{"compound": "monoclinic AcTeI", "space_group": "P21/c", "method": "r²SCAN+D4", "mean atomic volume [Å³/atom]": 42.9}
{"compound": "6H-PbI2", "method": "r²SCAN+rVV10", "enthalpy of formation [eV per atom]": -0.73, "expt.": "PbI2 (trigonal, P-3m1): formation enthalpy -175.5 kJ/mol, or -0.6063 eV/atom (298 K)"}
{"compound": "PdF2-type CoF2", "system": "start: HSE06", "method": "spin-polarised G0W0 from HSE06 (with PBEsol+U's spin-orbit coupling added)", "G0W0(HSE06) quasiparticle gap including SOC [eV]": 7.32, "energy separation between spin-up and spin-down conduction band minima from one-shot GW on HSE06 with spin-orbit interaction [eV]": 0.00, "separation between the CBM and the lowest empty d state in spin-orbit-corrected one-shot GW starting from HSE06 [eV]": 0.00}
{"compound": "cubic Al2Mn3B3O12", "space_group": "Ia-3d", "method": "HSE06", "electronic band gap at the HSE06 level [eV]": 1.76}
{"compound": "cubic CdS", "space_group": "F-43m", "method": "r²SCANh", "magnetization M [Bohr magnetons per atom]": 0.00}
{"compound": "triclinic La3CI6", "space_group": "P-1", "method": "r²SCAN+rVV10", "mean atomic volume [Å³/atom]": 39.4}
{"compound": "trigonal Sn2BO3Cl", "space_group": "P321", "method": "PBE", "enthalpy of formation [eV per atom]": -1.65}
{"compound": "hollandite Cr4KO8", "method": "r²SCAN+U", "largest atomic magnetic moment [μB]": 2.00, "magnetization [T]": 0.75, "absolute spin polarisation at the Fermi level [%]": 100, "energy by which FM order is favored over the best competing order [meV per magnetic atom]": 23, "expt.": "saturation moment per atom 0.68 μB"}